Simulation summary

With r²SCAN+rVV10, we obtain for Pbca HfO2(010)/R-3m CaCN2(01-12) an interface separation energy of 1.30 J/m^2, a shortest distance across the interface of 2.17 Å and an interface dipole Δ of 2.06 eV.
Calculations on R-3m Sb(0001) on R-3m Y2C(0001), fit 2 with r²SCAN+rVV10 yield an interface separation energy of 1.54 J/m^2, a shortest distance across the interface of 3.03 Å and a contact potential of 0.0110 eV.
Calculations on SiO2 with a CdZr overlayer with r²SCAN with HSE06 band edges (remark: a learned potential made the glass; doubtful) yield an E_F − E_v at the interface of 5.45 eV.
With r²SCAN+rVV10 with HSE06 band edges, we obtain for CH/ZrSeS bilayer (remark: unreliable, as it has next to no gap; this method failed a lab check: barrier for holes) a band offset VBM(ZrSeS) − VBM(CH) of -0.561 eV.
With r²SCAN+rVV10, we obtain for I4/mmm Rb2HgO2(001) on P63/mmc InSe(0001) an interface separation energy of 0.200 J/m^2, a shortest distance across the interface of 3.50 Å and an interface dipole Δ of -1.26 eV.
Calculations on Fd-3m Bi2Ru2O7(111) on Cmc21 K2Se3(110) with r²SCAN+rVV10 yield a shortest distance across the interface of 2.44 Å and an interface dipole Δ of 0.342 eV.
Calculations on the GaP0.5As0.5–AlP0.625As0.375 heterointerface, pseudomorphic on Al0.8125Ga0.1875As(001) with HSE06 with spin–orbit coupling yield a band offset CBM(AlAs0.375P0.625) − CBM(GaAs0.5P0.5) of -0.453 eV, a band offset VBM(GaAs0.5P0.5) − VBM(AlAs0.375P0.625) of 0.627 eV, a computed energy gap of GaP0.5As0.5 of 1.70 eV and a computed energy gap of AlP0.625As0.375 of 1.87 eV.
With r²SCAN+rVV10, we obtain for C2/m NbSb2(10-1)/P63/mmc MoS2(0001) a shortest distance across the interface of 3.26 Å and an interface dipole Δ of -0.198 eV.
With HSE06 with spin–orbit coupling, we obtain for the Cd0.3125Zn0.6875Se–Zn0.5Mg0.5S0.9375Te0.0625 heterointerface, pseudomorphic on GaAs(001) a band offset CBM(Zn0.5Mg0.5S0.9375Te0.0625) − CBM(Zn0.6875Cd0.3125Se) of 0.674 eV, a band offset VBM(Zn0.6875Cd0.3125Se) − VBM(Zn0.5Mg0.5S0.9375Te0.0625) of 0.619 eV, a computed energy gap of Cd0.3125Zn0.6875Se of 1.89 eV and a computed energy gap of Zn0.5Mg0.5S0.9375Te0.0625 of 3.18 eV.
With r²SCAN+rVV10, we obtain for P6/mmm TaB2(10-12)/Fm-3m Pd(100) an interface separation energy of 4.72 J/m^2, a shortest distance across the interface of 2.11 Å and a contact potential of -1.05 eV.
With DFT-HSE06, we obtain for tetragonal ordered InSb0.5P0.5 (I-42d) an electron Fermi-surface complexity factor calculated with the HSE06 hybrid functional of 0.9, a HSE06 conduction-band effective mass in the light-mass direction of 0.05 mₑ, a HSE06 conduction-band effective mass in the heavy-mass direction of 0.05 mₑ, a smallest HSE06 direct gap between the first and second conduction bands near the band edge of 1.06 eV, an assured Fermi surface complexity factor for electrons from HSE06 of 0.9 and an assured electron DOS mass m_de calculated with the HSE06 hybrid functional of 0.05 mₑ.
Calculations on F-43m InSb(110) on P-43m Cu3TaSe4(110) with r²SCAN+rVV10 yield an interface separation energy of 0.579 J/m^2, a shortest distance across the interface of 2.46 Å and an interface dipole Δ of 0.150 eV.
Calculations on a P63mc ZnO(10-10)/C2/m As2Te3(100) heterostructure with r²SCAN+rVV10 with HSE06 band edges yield a band offset VBM(ZnO) − VBM(As2Te3) of -1.51 eV and a band offset CBM(ZnO) − CBM(As2Te3) of 0.351 eV.
Calculations on Fm-3m Au(100)/F-43m ZnTe(100), coincidence cell 2 with r²SCAN+rVV10 (remark: this method failed a lab check: work of separation) yield an interface separation energy of 0.993 J/m^2.
Calculations on tetragonal ordered Mg0.25Zn0.75Se (I-42m) with DFT-HSE06 yield a computed direct gap E_g^dir of 2.68 eV and a bandgap calculated with spin–orbit coupling (SOC) of 2.54 eV.
Calculations on Fm-3m Al(111) on R-3c Ti2O3(0001), fit 3 with r²SCAN+rVV10 yield an interface separation energy of 1.82 J/m^2, a shortest distance across the interface of 2.86 Å and a contact potential of 0.694 eV.